Ba2Pb2YCu3O8 in P2221, orthorhombic was studied in r2SCAN, where its distance between the nearest copper and oxygen atoms equals 1.84 Å, its distance between the nearest lead and oxygen atoms equals 2.18 Å, its distance between the nearest yttrium and oxygen atoms equals 2.40 Å and its distance between the nearest barium and oxygen atoms equals 2.77 Å.
Within r2SCAN+rVV10, C5H3N3O2 in P21/c, monoclinic is found to have a distance between the nearest hydrogen and nitrogen atoms of 1.03 Å, a distance between the nearest carbon and hydrogen atoms of 1.08 Å, a distance between the nearest carbon and nitrogen atoms of 1.16 Å, a distance between the nearest carbon and oxygen atoms of 1.22 Å and a closest C–C contact distance of 1.37 Å.
RbLaCdTe3 in Cmcm, orthorhombic was studied in r2SCAN+rVV10, where its distance between the nearest cadmium and tellurium atoms equals 2.80 Å, its distance between the nearest lanthanum and tellurium atoms equals 3.24 Å and its distance between the nearest rubidium and tellurium atoms equals 3.66 Å.
Within r2SCAN+rVV10, C5H5AlBr3N in P21/c, monoclinic is found to have a distance between the nearest hydrogen and carbon atoms of 1.08 Å, a distance between the nearest nitrogen and carbon atoms of 1.35 Å, a distance between the nearest nitrogen and aluminum atoms of 1.93 Å and a distance between the nearest aluminum and bromine atoms of 2.28 Å.
InAlP2S8 in P222, orthorhombic was studied in r2SCAN+rVV10, where its distance between the nearest phosphorus and sulfur atoms equals 2.06 Å, its distance between the nearest aluminum and sulfur atoms equals 2.25 Å and its distance between the nearest indium and sulfur atoms equals 2.46 Å.
Within r2SCAN, CaAgAl in Imma, orthorhombic is found to have a closest Al–Al contact distance of 2.79 Å, a distance between the nearest silver and aluminum atoms of 2.81 Å and a distance between the nearest calcium and aluminum atoms of 3.26 Å.
Within r2SCAN, Ba2Zn3In4Sn in P-4m2, tetragonal is found to have a distance between the nearest zinc and indium atoms of 2.70 Å, a distance between the nearest indium and tin atoms of 2.91 Å and a distance between the nearest barium and indium atoms of 3.61 Å.
Within r2SCAN+rVV10, K2AtF in P4/nmm, tetragonal is found to have a distance between the nearest potassium and fluorine atoms of 2.50 Å and a distance between the nearest potassium and astatine atoms of 3.56 Å.
Ni3GaTe2 in P63/mmc, hexagonal was studied in r2SCAN+rVV10, where its distance between the nearest nickel and gallium atoms equals 2.27 Å and its distance between the nearest nickel and tellurium atoms equals 2.50 Å.
Within r2SCAN+rVV10, Cs2SbCl7 in Fm-3m, cubic is found to have a distance between the nearest antimony and chlorine atoms of 2.43 Å, a closest Cl–Cl contact distance of 2.99 Å and a distance between the nearest cesium and chlorine atoms of 3.85 Å.
Eu2DyNbO6 in I4/m, tetragonal was studied in r2SCAN, where its distance between the nearest niobium and oxygen atoms equals 2.00 Å, its distance between the nearest dysprosium and oxygen atoms equals 2.21 Å and its distance between the nearest europium and oxygen atoms equals 2.57 Å.
Within r2SCAN+rVV10, Rb2MnSe2S in P-1, triclinic is found to have a distance between the nearest manganese and sulfur atoms of 2.21 Å, a distance between the nearest manganese and selenium atoms of 2.27 Å and a distance between the nearest rubidium and selenium atoms of 3.42 Å.
Within r2SCAN+U, Ba4Pu3O10 in C2/m, monoclinic is found to have a distance between the nearest plutonium and oxygen atoms of 2.21 Å and a distance between the nearest barium and oxygen atoms of 2.53 Å.
K4UNp3S8 in R-3m, rhombohedral was studied in r2SCAN+rVV10, where its distance between the nearest neptunium and sulfur atoms equals 2.83 Å, its distance between the nearest uranium and sulfur atoms equals 2.83 Å and its distance between the nearest potassium and sulfur atoms equals 3.19 Å.
Within r2SCAN, Bi3MgZn2O8 in P-1, triclinic is found to have a distance between the nearest zinc and oxygen atoms of 1.89 Å, a distance between the nearest magnesium and oxygen atoms of 2.06 Å and a distance between the nearest bismuth and oxygen atoms of 2.08 Å.
Within r2SCAN, Pd3Cu2Au3 in Immm is found to have a distance between the nearest palladium and copper atoms of 2.61 Å, a distance between the nearest copper and gold atoms of 2.62 Å and a distance between the nearest palladium and gold atoms of 2.82 Å.